First-principles data

Ba2ErPO6 (Fm-3m) / PBEsol / average DOS within approximately ±0.2 eV of the Fermi level: 0.906 states/eV per atom / DOS spin polarization near E$_{F}$: -100 % / maximum local spin moment: 2.809 Bohr magnetons
In$_{3}$V$_{4}$ (P6/mmm, #191) / MS0 (remark: not the ground state; doubtful) / average DOS within approximately ±0.2 eV of the Fermi level: 0.966 states/eV per atom
AgCuSn (P-6m2) / r2SCAN+D3(BJ) / average DOS within approximately ±0.2 eV of the Fermi level: 0.261 states/eV per atom / average band velocity magnitude at E$_{F}$: 10.13 10⁵ m/s
Al$_{2}$SrY (Amm2, #38), on the lattice of SrCaAl2 / WC / average DOS within approximately ±0.2 eV of the Fermi level: 0.718 states/eV per atom / average band velocity magnitude at E$_{F}$: 3.263 10⁵ m/s
Pd2CuSn4 (R-3m) / LDA (remark: doubtful) / average DOS within approximately ±0.2 eV of the Fermi level: 0.375 states/eV per atom
HfAl7 (Fm-3m), on the lattice of HfGa7 / OFR2 / average DOS within approximately ±0.2 eV of the Fermi level: 0.540 states/eV per atom
NiPtZnZr (I$\bar{4}$m2, #119) / HSE06 / average DOS within approximately ±0.2 eV of the Fermi level: 0.505 states/eV per atom / average band velocity magnitude at E$_{F}$: 5.742 10⁵ m/s
Ba$_{2}$Hg (I4/mmm, #139) / PBEsol / average DOS within approximately ±0.2 eV of the Fermi level: 0.974 states/eV per atom / average band velocity magnitude at E$_{F}$: 4.295 10⁵ m/s
CdGa (P$\bar{6}$m2, #187) / TPSS / average DOS within approximately ±0.2 eV of the Fermi level: 0.423 states/eV per atom
Cu$_{5}$Si (Cmmm, #65) / r²SCAN / average DOS within approximately ±0.2 eV of the Fermi level: 0.298 states/eV per atom
InPdPt (C2/m, #12) / HISS / average DOS within approximately ±0.2 eV of the Fermi level: 0.224 states/eV per atom
Ir$_{2}$Nb (I4/mmm, #139) / MS2 / average DOS within approximately ±0.2 eV of the Fermi level: 1.384 states/eV per atom / average band velocity magnitude at E$_{F}$: 2.872 10⁵ m/s
PtRu$_{3}$Y$_{2}$ (R$\bar{3}$m, #166) / PBEsol / average DOS within approximately ±0.2 eV of the Fermi level: 0.737 states/eV per atom / G$_{H}$: 66.74 GPa / E$_{Hill}$: 178.8 GPa / single-crystal elastic constant C11: 279.4 GPa / single-crystal elastic constant C12: 175.5 GPa / single-crystal elastic constant C13: 118.0 GPa
InB3As4 (R3m), at 10 GPa / GFN1-xTB (tight binding) / average DOS within approximately ±0.2 eV of the Fermi level: 0.211 states/eV per atom
D022 Ni$_{3}$V, -0.8% uniaxial strain along [001] / r²SCAN / average DOS within approximately ±0.2 eV of the Fermi level: 0.605 states/eV per atom / average band velocity magnitude at E$_{F}$: 2.922 10⁵ m/s / elastic strain energy: 0.429 meV atom⁻¹ / tension-positive uniaxial stress: -1.722 GPa
Zr2NbTiSi4 (Pm) / SCAN / average DOS within approximately ±0.2 eV of the Fermi level: 0.414 states/eV per atom